{"compound": "hexagonal TiB2(10-12)/kesterite Cu2ZnGeTe4(001) interface", "method": "r²SCAN+rVV10 with HSE06 band edges", "remark": "this method failed a lab check: a barrier's change between two metals on one substrate", "barrier height ΦBn [eV]": 0.121, "barrier height ΦBp [eV]": 0.269}
{"compound": "ZrSeS/GaSe van der Waals heterostructure", "method": "r²SCAN+rVV10 with HSE06 band edges", "remark": "this method failed a lab check: barrier for holes", "VBO (bottom layer − the top layer) [eV]": -0.130}
{"compound": "AgBC4N4", "space_group": "P-43m", "method": "r²SCAN", "volume [Å³ per atom]": 18.9}
{"compound": "rhombohedral NaTmS2(10-11) deposited on cubic Y2O3(110)", "method": "r²SCAN+rVV10", "work per unit area to separate the interface into two free surfaces [J m⁻²]": 1.14, "shortest interatomic distance across the interface [Å]": 2.17, "interfacial dipole energy [eV]": 1.35}
{"compound": "tetragonal Pd4Se(001) deposited on fcc Cu(110), lattice match 3", "method": "r²SCAN+rVV10", "work per unit area to separate the interface into two free surfaces [J m⁻²]": 3.68, "shortest interatomic distance across the interface [Å]": 2.41, "work function difference (film minus the substrate) [eV]": 0.243}
{"compound": "orthorhombic SrZrO3(010)/monoclinic Ga2O3(100) heterointerface", "method": "r²SCAN+rVV10 with HSE06 band edges", "VBO (film − the substrate) [eV]": -0.0567, "CBO (film − the substrate) [eV]": 1.08}
{"compound": "In2GeSe", "space_group": "I-42d", "method": "r²SCAN+rVV10", "density [g/cm^3]": 5.42, "energy relative to the most stable decomposition products [meV per atom]": 15, "cohesive energy per atom [eV atom⁻¹]": 3.33}
{"compound": "cubic Nb3Pt(111) deposited on tetragonal HfO2(101), lattice match 2", "method": "r²SCAN+rVV10", "remark": "this method failed a lab check: work of separation", "work per unit area to separate the interface into two free surfaces [J m⁻²]": 2.44}
{"compound": "P63/mmc Hf3Al3C5(0001) on P63/mmc Zr(0001)", "method": "r²SCAN+rVV10", "work per unit area to separate the interface into two free surfaces [J m⁻²]": 4.24, "shortest interatomic distance across the interface [Å]": 2.97, "work function difference (film minus the substrate) [eV]": -0.612}
{"compound": "Fm-3m Cu(100) on P-43m Cu3TaS4(100), fit 2", "method": "r²SCAN+rVV10 with HSE06 band edges", "remark": "this method failed a lab check: a barrier's change between two metals on one substrate", "barrier height ΦBn [eV]": 0.837, "barrier height ΦBp [eV]": 2.01}
{"compound": "P63/mmc Mg(10-11) on Pnma Ni2Si(001), fit 4", "method": "r²SCAN+rVV10", "work per unit area to separate the interface into two free surfaces [J m⁻²]": 3.12, "shortest interatomic distance across the interface [Å]": 2.55, "work function difference (film minus the substrate) [eV]": -0.855}
{"compound": "P4/nmm TaMoN(001) on P213 FeSi(100)", "method": "r²SCAN+rVV10", "shortest interatomic distance across the interface [Å]": 1.97, "interfacial dipole energy [eV]": -1.84}
{"compound": "R3m InSe(0001) on P-4m2 CdZnTe2(100) [zincblende (110)]", "method": "r²SCAN+rVV10 with HSE06 band edges", "VBO (film − the substrate) [eV]": -0.361, "CBO (film − the substrate) [eV]": -0.766}
{"compound": "P21/c Ag2SiS3(001) on P63/mmc InGaO3(10-12)", "method": "r²SCAN+rVV10", "work per unit area to separate the interface into two free surfaces [J m⁻²]": 0.457, "shortest interatomic distance across the interface [Å]": 2.17, "interfacial dipole energy [eV]": -0.250}
{"compound": "rock salt-type LiCl(001)–Pt(111) interface", "method": "r²SCAN+rVV10", "equilibrium interfacial distance d0 [Å]": 2.69}
{"compound": "orthorhombic AuSn4(001) deposited on rhombohedral Sb2Te3(0001)", "method": "r²SCAN+rVV10", "shortest interatomic distance across the interface [Å]": 3.09, "interfacial dipole energy [eV]": -0.0427}
{"compound": "orthorhombic PtSi(100) deposited on orthorhombic Na2PtO2(011)", "method": "r²SCAN+rVV10", "shortest interatomic distance across the interface [Å]": 1.71, "interfacial dipole energy [eV]": 3.55}
{"compound": "half-Heusler TmNiSb(110)/fluorite CaF2(110) heterointerface", "method": "r²SCAN+rVV10 with HSE06 band edges", "remark": "4f levels left out", "VBO (film − the substrate) [eV]": 7.54, "CBO (film − the substrate) [eV]": -1.57}
{"compound": "In0.0625Ga0.9375Sb/Al0.0625Ga0.9375Sb on In0.1875Ga0.8125Sb(001)", "method": "HSE06 with spin–orbit coupling", "CBO (second layer − the first layer) [eV]": 0.0763, "VBO (first layer − the second layer) [eV]": 0.0260, "calculated bandgap of the first layer [eV]": 0.375, "calculated bandgap of the second layer [eV]": 0.477}
{"compound": "cubic YZn(110)/orthorhombic SrCaSn(100) interface, lattice match 3", "method": "r²SCAN+rVV10 with HSE06 band edges", "remark": "this method failed a lab check: a barrier's change between two metals on one substrate", "barrier height ΦBn [eV]": 0.197, "barrier height ΦBp [eV]": 0.422}
{"compound": "cubic ZnS(110) deposited on tetragonal Rb2CaH4(001)", "method": "r²SCAN+rVV10", "work per unit area to separate the interface into two free surfaces [J m⁻²]": 0.330, "shortest interatomic distance across the interface [Å]": 1.59, "interfacial dipole energy [eV]": 1.51}
{"compound": "hexagonal Ho(10-10) deposited on tetragonal BaHfN2(001)", "method": "r²SCAN+rVV10", "remark": "this method failed a lab check: work of separation", "work per unit area to separate the interface into two free surfaces [J m⁻²]": 1.31}
{"compound": "SnO/BiITe van der Waals heterostructure", "method": "r²SCAN+rVV10 with HSE06 band edges", "remark": "this method failed a lab check: barrier for holes", "VBO (bottom layer − the top layer) [eV]": 0.364}
{"compound": "tetragonal KrF2(112) deposited on hexagonal MoSe2(0001)", "method": "r²SCAN+rVV10", "work per unit area to separate the interface into two free surfaces [J m⁻²]": 0.191, "shortest interatomic distance across the interface [Å]": 2.92, "interfacial dipole energy [eV]": 0.806}
{"compound": "pyrite CoS2(100)/orthorhombic SiS2(010) interface", "method": "r²SCAN+rVV10 with HSE06 band edges", "remark": "this method failed a lab check: a barrier's change between two metals on one substrate", "barrier height ΦBn [eV]": 1.33, "barrier height ΦBp [eV]": 2.55}
{"compound": "I-42d MgGeP2(100) on F-43m AlP(100), fit 2", "method": "r²SCAN+rVV10", "shortest interatomic distance across the interface [Å]": 2.35}
{"compound": "zircon-type YVO4(110)–Ga(010) interface", "method": "r²SCAN+rVV10 with HSE06 band edges", "barrier height ΦBn [eV]": 0.351}
{"compound": "fcc Cu(110) deposited on cubic K2Se(110), lattice match 3", "method": "r²SCAN+rVV10", "remark": "this method failed a lab check: work of separation", "work per unit area to separate the interface into two free surfaces [J m⁻²]": 0.846}
{"compound": "monoclinic Cu2GeS3(010)/TiO2(101) [I41/amd] heterointerface", "method": "r²SCAN+rVV10 with HSE06 band edges", "VBO (film − the substrate) [eV]": 2.76, "CBO (film − the substrate) [eV]": 0.397}
{"compound": "cubic YSb(100)/monoclinic As2Te3(201) interface", "method": "r²SCAN+rVV10 with HSE06 band edges", "remark": "this method failed a lab check: a barrier's change between two metals on one substrate", "barrier height ΦBn [eV]": 0.0769, "barrier height ΦBp [eV]": 0.588}
{"compound": "amorphous Er0.5Zn0.5O0.91N0.23 in contact with GaN", "method": "r²SCAN with hybrid band edges", "remark": "a learned potential made the glass; this method failed a lab check: barrier for electrons; 4f levels left out", "conduction-edge offset (insulator relative to the semiconductor) [eV]": 0.280}
{"compound": "film of W on ZnSe(001)", "method": "r²SCAN", "interfacial energy γ [J m⁻²]": 2.15}